## a-HfO<sub>2</sub> (6.7 OH/nm²), reaction O-H* + HfCpCl3 → O-Hf(C5H5)Cl2* + HCl (HfCpCl3 = trichloro(cyclopentadienyl)hafnium) at a full inhibitor layer of bis(dimethylamino)dimethylsilane (bound by SiMe2(NMe2)2 + H* → SiC4H12N* + C2H7N; 1.7 per nm²), slab cell with a surface area of 1.19 nm²
rev-vdW-DF2//r2SCAN+rVV10 results
remark: not checked against measurements; from a constrained structure, not a true saddle; one patch of a glass that a learned potential made; the top may be a constrained point on the way into the layer
saddle-point energy relative to the isolated reactants: 0.04 eV
ΔE<sub>TS</sub> = E<sub>TS</sub>(with inhibitor) − E<sub>TS</sub>(without inhibitor), best site on each surface: 0.99 eV

## a-SiO<sub>2</sub> (4.1 OH/nm²), reaction RuCpEt(CO)2 → Ru(C5H5)Et(CO)* + CO (RuCpEt(CO)2 = dicarbonyl(cyclopentadienyl)(ethyl)ruthenium) at a full inhibitor layer of acetic acid (bound by AcOH + OH* → C2H3O2* + H2O; 3.4 per nm²), less one molecule per cell,, slab cell with a surface area of 1.45 nm²
rev-vdW-DF2//r2SCAN+rVV10 results
remark: not checked against measurements; an unconfirmed saddle; one patch of a glass that a learned potential made; the slab has a lower form
saddle-point energy relative to the isolated reactants: 1.70 eV
activation energy from the adsorbed state: 2.32 eV
ΔE<sub>TS</sub> = E<sub>TS</sub>(with inhibitor) − E<sub>TS</sub>(without inhibitor), best site on each surface: 0.29 eV

## bare TiN(100), bis(acetylacetonato)dioxomolybdenum adsorbed on a full inhibitor layer of butanethiol (bound by BuSH → C4H9S* + ½ H2; 5.6 per nm²), less one molecule per cell,, 1.78 nm² cell, gas at 10 Pa
transition-state theory on rev-vdW-DF2//r2SCAN+rVV10 results
remark: not checked against measurements; its electronic state is in doubt; the reference layer relaxed to a lower form; with estimated vibrations
log₁₀ of the equilibrium fractional surface coverage of the undissociated molecule at 250 °C, reactions excluded: -10.2

## bare ruthenium(0001), reaction [C4H7O2]* + Ru(tmm)(CO)3 → [C4H7O2]Ru(tmm)(CO)2* + CO (Ru(tmm)(CO)3 = tricarbonyl(trimethylenemethane)ruthenium) at a full inhibitor layer of butanoic acid (bound by nPrCOOH → C4H7O2* + ½ H2; 6.3 per nm²), lateral cell area 1.57 nm², under 10 Pa of gas
transition-state theory on rev-vdW-DF2//r2SCAN+rVV10 results
remark: not checked against measurements; from a constrained structure, not a true saddle; with estimated vibrations
Arrhenius activation energy for reaction from the adsorbed state (250 °C): 5.67 eV
log10(k/s⁻¹) from the adsorbed state at 250 °C: -42.1
base-10 logarithm of the reactive sticking coefficient, 250 °C: -58.0

## bare W(110), reaction MoCl5 → MoCl4* + Cl* at a full inhibitor layer of octylphosphonic acid (bound by OctPO3H2 → PC8H18O3* + ½ H2; 5.4 per nm²), less one molecule per cell,, 1.48 nm² cell, gas at 10 Pa
transition-state theory on r2SCAN+rVV10 results
remark: not checked against measurements; an inhibitor lifts off the surface, over an unknown barrier; from a constrained structure, not a true saddle; includes a rearrangement of the surface; other bonds change too; the adsorbed precursor is ionized, so this holds only at about one per cell; the inhibitors move aside, over an unknown barrier; the reference layer relaxed to a lower form; the top may be a constrained point on the way into the layer; the top may be too high; with estimated vibrations
Arrhenius activation energy for reaction from the adsorbed state (400 °C): 0.64 eV
log10 of the frequency factor for reaction of the adsorbed molecule in s⁻¹ at 400 °C: 11.8
log10(k/s⁻¹) from the adsorbed state at 400 °C: 7.0

## bare copper(111), reaction Ru(tmm)(CO)3 → Ru(tmm)(CO)2* + CO* (Ru(tmm)(CO)3 = tricarbonyl(trimethylenemethane)ruthenium) at a full inhibitor layer of isopropanol (bound by iPrOH → C3H7O* + ½ H2; 3.4 per nm²), slab cell with a surface area of 1.48 nm²
r2SCAN+rVV10 results
remark: not checked against measurements; the inhibitors move aside, over an unknown barrier
reaction energy from the separated reactants to the adsorbed products: 0.28 eV